Calculations on MgPd<sub>2</sub>Zn (space group Cmmm) with GGA-PBEsol yield a bulk modulus of 134 GPa. With PET-OMat-S (machine-learned potential), we obtain for Au<sub>4</sub>Hg<sub>2</sub>La<sub>5</sub>Y (space group I4mm) a bulk modulus of 61 GPa. With PET-OMAD-S (machine-learned potential), we obtain for InLuMgSc (space group F-43m) a bulk modulus of 58 GPa. With GGA-PBEsol, we obtain for CGeSi<sub>3</sub> (space group R3m) a bulk modulus of 96 GPa. Calculations on Na2CaPbBr6 (space group R3) with GGA-PBEsol yield a bulk modulus of 21 GPa. Calculations on BrCl<sub>3</sub>GeNa<sub>2</sub> (space group Amm2) with GGA-PBEsol yield a bulk modulus of 17 GPa. Calculations on Cd<sub>3</sub>Se<sub>3</sub>TeZn (space group P3m1) with Stillinger-Weber (force field) yield a bulk modulus of 54 GPa. With PET-OMat-S (machine-learned potential), we obtain for ZrTi2CuIn2 (space group I4/mmm) a bulk modulus of 97 GPa. Calculations on HfPt<sub>2</sub>Se<sub>4</sub>Te<sub>4</sub>Zr (space group Cm) with rVV10 yield a bulk modulus of 39 GPa. With GGA-PBEsol, we obtain for LiHg2TlSe2S2 (space group C2) a bulk modulus of 41 GPa. Calculations on CoZn (space group Pm-3m) with optPBE-vdW yield a bulk modulus of 152 GPa. Calculations on LaSe<sub>8</sub>Y<sub>3</sub> (space group Cm) with r²SCAN yield a bulk modulus of 61 GPa.